DFT results

hybrid DFT (HSE06) run on monoclinic zirconia, H–O complex (H_{i}–O_{i}), minimum-energy configuration at every charge state (remark: not checked against measurements) finished: transition level above the valence band top at a hydrostatic volume change of -1.5% (+1/-1) = 2.114 eV, transition level above the valence band top at a hydrostatic volume change of +1.5% (+1/-1) = 2.105 eV, transition level above the valence band top at -2% biaxial strain in the (001) plane (+1/-1) = 2.119 eV, transition level above the valence band top at +2% biaxial strain in the (001) plane (+1/-1) = 2.124 eV, transition level above the valence band top at -1% strain under uniaxial stress along [100] (+1/-1) = 2.111 eV, transition level above the valence band top at +1% strain under uniaxial stress along [100] (+1/-1) = 2.089 eV
ωB97M-V//ωB97X-D3(BJ) run on gas-phase dissociative ionization e⁻ + BH(NMe2) → BH + NMe2⁺ + 2 e⁻ (remark: not checked against measurements; a ground state's spin is unsure; the ion is taken intact, though it has a lower isomer) finished: thermochemical threshold energy at 0 K = 13.39 eV
r²SCAN+rVV10//rev-vdW-DF2 run on Al(CH3)2F(ads) → Al(CH3)2(ads) + F(ads) on the Mo(110) surface (remark: the same calculation in rev-vdW-DF2 missed its lab check) finished: energy of the transition state relative to the gas-phase reactant = -1.51 eV
HSE06 (relaxed in HSE06) run on O-site N in amorphous In-Ga mixed oxide ([In]:[Ga] = 3:1), mean across sites (remark: a learned potential made the glass; not checked against measurements, and a related check on crystals missed; the RPA puts such levels lower in energy) finished: transition level below conduction band (+1/-1) = 0.50 eV
HSE06 ΔSCF run on SiO2 on Si(001) under 1.5% biaxial tension, O atom (bonded to 2 Si at 1.61 to 1.62 Å with an angle of 157°; 4.6 Å into the amorphous SiO2 from the interface) in a stack (remark: atoms' shifts narrowly missed their lab check; one small model of the interface) finished: core-level O 1s binding-energy shift (relative to the mean line inside the amorphous SiO2) = 0.12 eV
rev-vdW-DF2//r²SCAN+rVV10 run on bare Ru(0001), reaction C2F3O2* → C2F3O* + O* at a full inhibitor layer of CF3COOH (bound by CF3COOH → C2O2F3* + ½ H2; 6.3 per nm²), 1.57 nm² cell (remark: r2SCAN+rVV10 missed its lab check on layers' densities and losses; the products may lie far above their lowest places) finished: reaction energy (to the adsorbed products) = 0.87 eV
hybrid DFT (HSE06) run on alpha-quartz silica (P3_221, trigonal), Se substitutional on O, charge -1, spin 1/2, about C1 symmetry, nucleus: O with 2 Si at 1.60 to 1.62 Å, 4.09 Å from the atom with the most spin (remark: this charge is never the stable one) finished: isotropic ¹⁷O hyperfine coupling a = -7.16 MHz, axial ¹⁷O hyperfine coupling b (A∥ = a + 2b) = -0.57 MHz, quadrupole coupling eQVzz/h of ¹⁷O = -5.03 MHz, field-gradient asymmetry η = 0.39, net spin on the atom (in its Voronoi cell) = 0.005 electrons, net s spin on the atom (in its PAW sphere) = 0.001 electrons
DFT-PBEsol run on polar orthorhombic (Pca21) Hf0.5Zr0.5O2 with In on 18.8% of the cation sites and compensating vacancies on 4.69% of the O sites, stress-free, one quasi-random Hf13Zr13In6O61 cell (remark: the polar phase is strongly distorted; a more distorted form of the stress-free polar phase is lower) finished: mean static permittivity (at fixed strain) = 26.8, static permittivity along the long axis a (at fixed strain) = 23.8, static permittivity along b (at fixed strain) = 27.6, static permittivity along the polar axis c (at fixed strain) = 29.1
DFT (r2SCAN) run on iridium monosilicide (Pnma, orthorhombic), hop of a host Si atom into an adjacent Si vacancy, migration path of 3.62 Å, initial-to-final site vector (-0.5, 0, 0.37) in crystal coordinates (remark: not checked against measurements; the crystal distorts easily, so it may depend on the cell; may depend on the cell's size) finished: energy barrier = 2.34 eV
PBE0-D3(BJ)//ωB97X-D3(BJ) run on the gas-phase dissociation MoCpCl(CO)3 → MoCl(CO)3 + Cp (remark: not checked against measurements) finished: bond dissociation energy at 0 K = 3.30 eV
r²SCAN+rVV10 run on amorphous HfSiO4, one Ar atom, at one cell's bottleneck, in a ring of 2 Hf, 6 Si and 8 O atoms, centred 1.48 Å from the nearest atom of the undisturbed glass, closest contact Ar to O 2.48 Å, at the transition state (remark: a learned potential made the glass; bonds of the glass change) finished: harmonic wavenumber of the guest with the glass held still (highest mode) = 260 cm-1, harmonic wavenumber of the guest with the glass held still (2nd highest mode) = 160 cm-1
PBE0-D3(BJ)/SMD//B3LYP-D4 run on acid hydrolysis of the Si–O bond in the SiO2 cluster model Si(OH)2F-OSiH3 by aqueous H3O⁺, microsolvated by 2 extra waters, 1 mol/L etchant, associative route (remark: this method missed its lab check; probably too high, as the hydronium must stay beside the bond) finished: Gibbs energy of the reactant complex relative to the separated reactants (25 °C) = 16.7 kJ/mol, Gibbs energy of the first transition state relative to the separated reactants (Si-O forms and H transfer, 25 °C) = 82.2 kJ/mol, Gibbs energy of the first intermediate relative to the separated reactants (adduct, 25 °C) = 78.2 kJ/mol, Gibbs energy of the second intermediate relative to the separated reactants (adduct, 25 °C) = 77.7 kJ/mol, Gibbs energy of the third transition state relative to the separated reactants (Si-O breaks, 25 °C) = 79.0 kJ/mol, Gibbs energy of the product complex relative to the separated reactants (25 °C) = 44.4 kJ/mol
HSE06-D3(BJ)//r²SCAN+rVV10 run on WO3(001) (monoclinic phase, bare surface), etch step COF2(g) → COF (on 1 O) + F (on 1 W) (COF2 breaking its C-F bond), A = 1.08 nm² per surface cell (remark: not checked against measurements) finished: adsorption energy before reaction (negative if bound) = -0.64 eV, reaction energy (from the separated reactants to the product) = 0.52 eV
scalar-relativistic r²SCAN run on beryllium–silicon neutral-atom pair in isolation, for the lowest-energy unrestricted determinant found finished: net number of unpaired spins (0.6 Å apart) = 0.00, net number of unpaired spins (0.7 Å apart) = 0.00, net number of unpaired spins (0.8 Å apart) = 0.00, net number of unpaired spins (0.9 Å apart) = 0.00, net number of unpaired spins (1 Å apart) = 0.00, net number of unpaired spins (1.1 Å apart) = 0.00
r²SCAN+rVV10 on r²SCAN geometries run on (0001) surface of graphite, one impact of a neutral 30 eV Ar atom, incident along the normal, aimed at a point 0.1 Å from the middle of the widest gap between the top atoms, on a line that passes 1.32 Å from C at the top and 1.36 Å from C at the top, slab at 0 K, at the moment of the greatest force on the projectile (remark: not checked against measurements; one trajectory, not a mean) finished: potential energy (relative to the slab at rest and the projectile far away) = 16.44 eV
rev-vdW-DF2 run on TiCpCl2 adsorbed on Si-terminated C49-TiSi2(021) (axes a < c < b) (remark: the surface itself rearranges) finished: shortest bond from adsorbate Ti to surface Si = 2.51 Å, shortest bond from adsorbate Ti to surface Ti = 3.21 Å, shortest bond from adsorbate Cl to surface Ti = 2.54 Å, longest Ti-C bond length within the adsorbate = 2.36 Å, C-C bond length within the adsorbate = 1.42 Å, Ti-Cl bond length within the adsorbate = 2.50 Å
LAK ΔSCF on r²SCAN geometries run on amorphous In-Ga-Zn oxide (In:Ga:Zn = 10:1:1), In atom (with a share of the trapped electrons; neighbours O at 2.06, 2.14 and 2.19 Å; nearest metal In at 3.07 Å; 3.76 Å from the defect) at interstitial H (charge -1; as a hydroxyl; nearest metals In at 2.6 Å, In at 2.7 Å, In at 2.7 Å, In at 2.8 Å and In at 2.9 Å) (remark: not checked against measurements; a learned potential made the glass; it may ionize in a larger cell; metals trap two of the electrons, and in HSE06 such forms are almost never as stable as charge +1; without the cell's charged background, about 0.2 eV higher per unit of positive charge) finished: core-level In 3d binding-energy shift (relative to its element's mean in the defect-free film) = -0.35 eV
RPBE//rev-vdW-DF2 run on SiFCH3 adsorbed on RhSi(011) (MnP type, b < a < c setting) with Si termination (remark: the same calculation in rev-vdW-DF2 missed its lab check) finished: formation energy (against CH4(g), SiH4(g), HF(g) and H2(g)) = -1.29 eV
CCSD(T)//ωB97X-D3(BJ) run on gaseous YMeCl2, name: dichloro(methyl)yttrium (remark: not checked against measurements) finished: vertical ionization energy = 9.55 eV, adiabatic ionization energy = 8.62 eV, vertical electron affinity = 1.10 eV, adiabatic electron affinity = 1.29 eV, anion vertical detachment energy = 1.43 eV
transition-state theory on ωB97M-V//r²SCAN+rVV10 run on amorphous Ta2O5 with 4.7 OH/nm², reaction [C4H9S]* + Ru(EtCp)2 → EtCp* + [C4H9S]Ru(EtCp) (Ru(EtCp)2 = bis(ethylcyclopentadienyl)ruthenium) at a full inhibitor layer of butanethiol (bound by BuSH + OH* → C4H9S* + H2O; 3.1 per nm²), in-plane cell area 1.27 nm², pressure of the gas 10 Pa (remark: not checked against measurements; from a constrained structure, not a true saddle; one patch of a glass that a learned potential made; the separated products may be too high; the slab has a lower form; with estimated vibrations) finished: log10 of the net rate per site in s⁻¹, ignoring competing reactions (150 °C) = -29.2, log10 of the net rate per site in s⁻¹, ignoring competing reactions (250 °C) = -24.1, log10 of the net rate per site in s⁻¹, ignoring competing reactions (350 °C) = -20.6
r²SCAN+rVV10//rev-vdW-DF2 run on conversion of the ring species cyclo[C(CH2CH3)CH2CH2CH2CH2]* to cyclo[C(CH2CH3)CH2CH2CH2CH]* with release of H* onto Al/Co-terminated CoAl(110) (remark: not checked against measurements; the slab's lower magnetic state isn't used) finished: reaction energy (each species adsorbed separately) = -1.11 eV
HSE06 + Boltzmann transport with a constant mean free path run on HfBeSi (P6_3/mmc, hexagonal), structure optimized with r2SCAN (remark: the same calculation in r2SCAN missed its lab check) finished: apparent carrier density from the size of the mean Hall coefficient at 295 K = 0.707 ×10²² cm⁻³, Hall mobility at 295 K per nm of mean free path = 2.03 cm²/(V s)
r²SCAN+rVV10 run on one indium atom on a free-standing, defect-free hexagonal BN monolayer, TS for passing through the sheet finished: distance from the sheet's mid-plane = 0.64 Å, Bader charge of In = 1.18 e, Hirshfeld moment of In = 0.06 μB, net spin moment = 1 μB, shortest In-N distance = 2.03 Å, shortest In-B distance = 2.12 Å
r²SCAN+rVV10//rev-vdW-DF2 run on Ir(CH2CHCH2)(CH2CHCH)* on Ir(111) (remark: the same calculation in rev-vdW-DF2 missed its lab check) finished: formation energy (against Ir(s), CH4(g) and H2(g)) = 5.07 eV
hybrid DFT (HSE06) run on zinc-blende InAs (F-43m), Cl on As's site, with the pure elements as reservoirs (remark: not checked against measurements) finished: formation energy with Fermi level in mid gap = -0.68 eV, most stable charge with Fermi level in mid gap = 2 e, formation energy with Fermi level at valence band top (charge +2) = -1.10 eV
RPBE//r²SCAN+rVV10 run on AlN(10-10), outermost Al atoms each bonded to one NH2, outermost N atoms each bonded to one H, reaction N-H* + AlMe3 → N-AlMe2* + CH4 (first ligand exchange), lateral cell area of 0.93 nm² (remark: not checked against measurements; other bonds change too) finished: reaction energy (from the separated reactants to the separated products) = -0.65 eV, reaction energy (from the separated reactants to the adsorbed products, before desorption) = -0.27 eV
optB88-vdW//r²SCAN+rVV10 run on bare TiN(100), MoOCl4 adsorbed on a full inhibitor layer of butanethiol (bound by BuSH → C4H9S* + ½ H2; 5.6 per nm²), less one molecule per cell,, 1.78 nm² cell (remark: not checked against measurements; it binds more strongly between the inhibitors; the adsorbed precursor is ionized, so this holds only at about one per cell; the reference layer relaxed to a lower form) finished: molecular adsorption energy (negative if bound) = -1.34 eV
HSE06 on r²SCAN geometries run on amorphous oxide with a metal composition of In:Ga:Zn = 5:1:3, In atom (bonded to 5 O; 3.85 Å from the defect) at an O vacancy holding one H (charge +1; as H on metal; the missing O was bonded to 3 In and 1 Zn; nearest metals In at 2.0 Å, In at 2.4 Å, In at 2.5 Å, Zn at 2.9 Å and In at 3.4 Å) (remark: such values missed their lab check, which had only other elements; a learned potential made the glass; the structure isn't a minimum in HSE06) finished: quadrupole coupling C_Q of ¹¹⁵In = 268 MHz
HSE06 (partly with r²SCAN force constants) + T-matrix and Boltzmann transport run on diamond cubic silicon, substitutional Ir, charge-neutral paramagnetic centers with 1 unpaired electron, N_def = 1×10^20 cm^-3 (remark: the same calculation in r2SCAN missed its lab check; leaves out scattering by the defect's spin or reorientation; rough, as its electronic state depends on the k-points) finished: mean phonon-defect scattering rate from the force-constant change alone (1 THz) = 2.4 ns⁻¹, mean phonon-defect scattering rate from the force-constant change alone (1.5 THz) = 25 ns⁻¹, mean phonon-defect scattering rate from the force-constant change alone (2 THz) = 360 ns⁻¹, mean phonon-defect scattering rate from the force-constant change alone (3 THz) = 100 ns⁻¹, mean phonon-defect scattering rate from the force-constant change alone (4 THz) = 87 ns⁻¹, mean phonon-defect scattering rate from the force-constant change alone (6 THz) = 86 ns⁻¹
r²SCAN on r²SCAN+rVV10 geometries run on amorphous HfO2 with 6.7 OH per nm², intact adsorbed HfI4, coverage 0.84 per nm² (remark: one small patch, and a learned potential made the glass) finished: shift of the vacuum level by the adsorbate (relative to the adsorbate-free surface) = 1.57 eV
r²SCAN ΔSCF on r²SCAN+rVV10 geometries run on clean CoSi2(111) surface with Si–Co–Si trilayer termination, C atom (bonded to 3 F and C) of intact adsorbed CF3COOH, θ = 0.91 nm⁻² (remark: its lab check passed, but had no case like this; at best metastable, as a reacted form is lower) finished: core-level C 1s binding energy (from the Fermi level, calibrated to one measured line) = 291.93 eV
DD-r²SCAN run on wurtzite zinc oxide (P6_3mc, hexagonal), Mn substitutional on Zn, spin magnetic moments of 3 and 4 μB in charge states +2 and +1, respectively finished: mass-weighted displacement ΔQ between the charge states (+2/+1) = 2.03 amu^½ Å, largest displacement of an atom between the charge states (+2/+1) = 0.20 Å